At the DFT-r2SCAN level, trigonal Nb₂W₃Mo₄ (No. 164) shows a bulk modulus B of 267 GPa.

At the r2SCAN+U level, rhombohedral CsVF₃ (No. 166) shows a shear modulus G of 29 GPa and a Young modulus of 74 GPa.

According to derived from the RPA on the spins' coupling (on r2SCAN+U's orbitals), 4H-BaMnO₃ has a ΔE_RPA = E(FM) − E(lowest antiparallel order) of 99 meV per magnetic atom.

At the r2SCAN+U+rVV10 level, monoclinic AlSnNbO₆ (No. 3) (non-spin-polarized) shows a mass density of 5.83 g/cm3.

According to r2SCAN+rVV10, trigonal V₂MoSe₆ (No. 164) (remark: the magnetic order is undecided) has a maximum atomic magnetic moment μ_max of 1.04 μ_B, a magnetization of 0.00 T and an energy change from FM to the most stable non-FM ordering of -2 meV per magnetic atom.

According to DFT-r2SCAN, Cr3GaC (Pm-3m) has a ΔE_f of 0.00 eV atom⁻¹.

At the r2SCAN+rVV10 level, hexagonal NiHfSe₄ (No. 194) shows a ΔE_f of -0.83 eV atom⁻¹.

At the DFT-r2SCAN level, tetragonal Cr₅Ge (No. 139) shows a volume per atom of 13.1 Å³/atom.

At the DFT-r2SCAN level, cubic Cu₃TeS (No. 204) (remark: the magnetic order is undecided) shows a magnetization M of 0.04 μB/atom.

According to r2SCAN+rVV10, NaBi2SbO6 (Pbcn) (no spin) has a volume per atom of 15.0 Å³/atom.

At the DFT-HSE06 level, tetragonal GeS₂ (No. 88) shows a magnetization M of 0.00 μB/atom.

According to r2SCAN+rVV10, a (131)-oriented surface of monoclinic Na₄MgWO₆ (No. 12) has a γ_surf of 0.85 J/m2.